Simulation summary

1. β-silicon nitride, Al_{Si}–Si_{N} center, charge state +2, at the N site with 3 Si neighbors at 1.73 Å: r2SCAN (remark: such values missed their lab check; the frozen core may make Si's shifts 10 to 20% too large) initial-state Si 2p core-level binding energy shift relative to the pristine crystal for an atom 3.2 Å from the defect center (higher value of 2 inequivalent site types at that distance) 0.96 eV, initial-state Si 2p core-level binding energy shift relative to the pristine crystal for an atom 3.3 Å from the defect center 0.65 eV, initial-state Si 2p ΔBE referenced to the defect-free host (1 atom, distance to defect center 4.1 Å, algebraic minimum over 2 nonequivalent sites at that distance) 1.22 eV, initial-state Si 2p core-level binding energy shift relative to the pristine crystal for an atom 4.1 Å from the defect center (higher value of 2 inequivalent site types at that distance) 1.34 eV
2. the aqueous reaction H2O2 + Ge(OH)2(OGeH3)2 → Ge(OH)2(OOH)(OGeH3) + GeH3(OH), undissociated molecules at 1 mol/L in pure water, no explicit solvent: DLPNO-CCSD(T)/CBS//B3LYP-D4 plus ωB97M-V/SMD solvation (remark: checked against only a few measurements) ΔrG(25 °C) 15.1 kJ/mol
3. otherwise H-covered Si(111), reaction SiH2Cl2(g) → SiH2Cl* + Cl* (dissociative adsorption) at two neighbouring top atoms (bare Si and bare Si), 1.15 nm² cell: r²SCAN+rVV10 ZPE correction to the activation barrier, relative to the adsorbed state -0.01 eV, ΔZPE of the transition state relative to the separated reactants 0.00 eV, zero-point vibrational contribution to ΔE_ads in the pre-reaction state 0.01 eV, change in the product's energy relative to the separated reactants on including ZPE 0.02 eV
4. Cl-loss channel forming Sn(NH2)2⁻ in DEA to gaseous SnCl(NH2)2: ωB97M-V//ωB97X-D3(BJ) (remark: not checked against measurements) thermochemical threshold at 0 K 2.00 eV
5. amorphous In-Ga-Zn oxide (In:Ga:Zn = 2:1:1), O atom (bonded to 2 In, 1 Ga and 1 Zn; to 1 In, 1 Ga and 1 Zn without the defect; 2.58 Å from the defect) at an O vacancy holding one H (charge -1; as H on metal; the missing O was bonded to 1 In and 2 Ga; nearest metals Ga at 1.9 Å, In at 2.0 Å, Ga at 2.7 Å, Zn at 3.1 Å and Zn at 3.3 Å): r2SCAN (remark: not checked against measurements; a learned potential made the glass; it may ionize in a larger cell; metals trap two of the electrons, and in HSE06 such forms are almost never as stable as charge +1; without the cell's charged background, about 0.2 eV higher per unit of positive charge; with the core hole its sign may differ) initial-state O 1s core-level binding energy shift relative to the O average in the defect-free film 0.04 eV, initial-state O 1s core-level binding energy shift relative to the same atom in the defect-free structure 0.30 eV
6. gallium antimonide-I, F_{i} defect: HSE06 (remark: an unsure finite-size correction; a lower state may be missing; spin-orbit coupling matters here, and is left out; this method missed its lab check) (+/-) transition level above the valence band 0.15 eV, (+/-) transition level below the conduction band 0.73 eV
7. zinc-blende GeSi, C_{Si}–Va_{Si} center, an ordered alloy, charge -1, spin 1/2, about Cs symmetry, nucleus: Si with 4 Ge at 2.40 to 2.45 Å, 4.33 Å from the atom with the most spin, mean of 2 alike: PBEsol on HSE06 geometries (remark: the ground state is unsure; may be spin-contaminated) Voronoi spin population of the atom 0.016 electrons
8. α-aluminum oxide (R-3c, No. 167), F_{O} defect, charge state +1: PBEsol on-site force constant of F along the softest direction 6.2 eV/Å², on-site force constant of F along the intermediate principal axis 8.7 eV/Å², on-site spring constant k_max of fluorine in the direction of greatest stiffness 11.5 eV/Å²